DFT results

We ran r2SCAN on Fr2AmO3 (space group Cmc2_1, orthorhombic) and found that its energy above the convex hull is 0.0 meV atom⁻¹, its theoretical density is 8.20 g/cc and its spin-orbit-corrected formation energy per atom is -2.205 eV/atom. When FrLi2P (space group Pmmn, orthorhombic) is calculated with r²SCAN+rVV10, the energy above the convex hull is 0.0 meV atom⁻¹, the theoretical density is 4.38 g/cc and the spin-orbit-corrected formation energy per atom is -0.638 eV/atom.